{"compound": "gas-phase ligand-exchange reaction HfCl4 + Al(C2H5)3 → Hf(C2H5)Cl3 + Al(C2H5)2Cl", "method": "transition-state theory with Eckart tunneling on ωB97M-V//ωB97X-D3(BJ)", "remark": "not checked against measurements; a lower saddle may exist; overstated, as the saddle lies below the reactants", "log10 P_rxn (per collision, T = 100 °C, high-pressure limit)": -3.3, "log10 P_rxn (per collision, T = 200 °C, high-pressure limit)": -3.9, "log10 P_rxn (per collision, T = 300 °C, high-pressure limit)": -4.2, "log10 P_rxn (per collision, T = 400 °C, high-pressure limit)": -4.4}
{"compound": "hydroxylated monoclinic ZrO2(-111), with 4.5 bridging OH per nm²", "system": "reaction O-H* + Mo(NtBu)2(NMe2)2 → O-Mo(NtBu)2(NMe2)* + HNMe2 (Mo(NtBu)2(NMe2)2 = bis(tert-butylimido)bis(dimethylamido)molybdenum), 1.33 nm² cell, gas at 10 Pa", "method": "transition-state theory on r2SCAN+rVV10", "remark": "this method missed its lab check on sticking probabilities; a lower path may exist", "log10 of the fraction of impinging molecules that react at 250 °C": 0.0}
{"compound": "bare (100) face of TiN", "system": "reaction [C4H9S]* + Ru(dmbd)(CO)3 → [C4H9S]Ru(dmbd)(CO)2* + CO (Ru(dmbd)(CO)3 = tricarbonyl(2,3-dimethylbutadiene)ruthenium) at a full inhibitor layer of butanethiol (bound by BuSH → C4H9S* + ½ H2; 5.6 per nm²), 1.78 nm² cell, gas at 10 Pa", "method": "transition-state theory on r2SCAN+rVV10", "remark": "not checked against measurements; from a constrained structure, not a true saddle; the reference layer relaxed to a lower form; with estimated vibrations", "log10 of the fraction of impinging molecules that react at 250 °C": -52.7}
{"compound": "bare W(110) slab", "system": "reaction AlCl3 → AlCl2* + Cl* at a full inhibitor layer of butanethiol (bound by BuSH → C4H9* + S* + ½ H2; 2.7 per nm²), less one molecule per cell,, 1.48 nm² cell, gas at 10 Pa", "method": "transition-state theory on optB88-vdW//r2SCAN+rVV10", "remark": "not checked against measurements; an upper limit; with estimated vibrations", "log10 of the fraction of impinging molecules that react at 250 °C": 0.0}
{"compound": "amorphous Ta2O5 with 4.7 OH/nm²", "system": "reaction [C2H5O]* + MoO2Cl2 → Cl* + [C2H5O]MoO2Cl at a full inhibitor layer of ethanol (bound by EtOH + OH* → C2H5O* + H2O; 4.7 per nm²), less one molecule per cell,, 1.27 nm² cell, gas at 10 Pa", "method": "transition-state theory on rev-vdW-DF2//r2SCAN+rVV10", "remark": "not checked against measurements; no saddle was found; one patch of a glass that a learned potential made; the products lie above the transition state; the slab has a lower form; with estimated vibrations", "log10 of the fraction of impinging molecules that react at 400 °C": -1.2}
{"compound": "bare Ru(0001) slab", "system": "reaction RuO4 → RuO3* + O* at a full inhibitor layer of methanethiol (bound by MeSH → CH3S* + ½ H2; 6.3 per nm²), less one molecule per cell,, 1.57 nm² cell, gas at 10 Pa", "method": "transition-state theory on rev-vdW-DF2//r2SCAN+rVV10", "remark": "not checked against measurements; from a constrained structure, not a true saddle; the inhibitors move aside, over an unknown barrier; with estimated vibrations", "log10 of the fraction of impinging molecules that react at 250 °C": 0.0}
{"compound": "bare Mo(110)", "system": "reaction MoO2Cl2 → MoO2Cl* + Cl* at a full inhibitor layer of pivalic acid (bound by tBuCOOH → C5H9O* + O* + ½ H2; 2.6 per nm²), less one molecule per cell,, 1.54 nm² cell, gas at 10 Pa", "method": "transition-state theory on optB88-vdW//r2SCAN+rVV10", "remark": "not checked against measurements; an upper limit; with estimated vibrations", "log10 of the fraction of impinging molecules that react at 400 °C": 0.0}
{"compound": "Cu2O(100) surface bearing 5.6 bridging OH groups per nm², representing the native oxide of copper", "system": "reaction C3H9OSi* + H2O → C3H10OSi + OH* at a full inhibitor layer of (dimethylamino)trimethylsilane (bound by SiMe3(NMe2) + H* → SiC3H9* + C2H7N; 2.8 per nm²), 1.43 nm² cell, gas at 10 Pa", "method": "transition-state theory on optB88-vdW//r2SCAN+rVV10", "remark": "r2SCAN+rVV10 missed its lab check on layers' densities and losses; no saddle was found", "log10 of the fraction of impinging molecules that react at 250 °C": -7.2}
{"compound": "gas-phase metathesis MoOCl4 + SiH3N(CH3)2 → MoO(N(CH3)2)Cl3 + SiH3Cl", "method": "transition-state theory with Eckart tunneling on ωB97M-V//ωB97X-D3(BJ)", "remark": "not checked against measurements", "log10 P_rxn (per collision, T = 100 °C, high-pressure limit)": -10.3, "log10 P_rxn (per collision, T = 200 °C, high-pressure limit)": -9.6, "log10 P_rxn (per collision, T = 300 °C, high-pressure limit)": -9.1, "log10 P_rxn (per collision, T = 400 °C, high-pressure limit)": -8.8}
{"compound": "amorphous Al2O3 with 7.2 OH per nm²", "system": "reaction Mo(C6H6)2 → Mo(C6H6)* + C6H6, 1.11 nm² cell, gas at 10 Pa", "method": "transition-state theory on optB88-vdW//r2SCAN+rVV10", "remark": "r2SCAN+rVV10 missed its lab check on sticking probabilities; a higher saddle may lie on the way; a lower path may exist; a structure isn't fully relaxed; an upper limit; one patch of a glass that a learned potential made; the slab has a lower form", "log10 of the fraction of impinging molecules that react at 250 °C": -9.6}
{"compound": "amorphous SiO2 with 4.1 OH/nm²", "system": "reaction O-H* + Mo(NtBu)2(NMe2)2 → O-Mo(NtBu)2(NMe2)* + HNMe2 (Mo(NtBu)2(NMe2)2 = bis(tert-butylimido)bis(dimethylamido)molybdenum), 1.45 nm² cell, gas at 10 Pa", "method": "transition-state theory on HSE06-D3(BJ)//r2SCAN+rVV10", "remark": "r2SCAN+rVV10 missed its lab check on sticking probabilities; an upper limit; no saddle was found; one patch of a glass that a learned potential made; the slab has a lower form", "log10 of the fraction of impinging molecules that react at 250 °C": 0.0}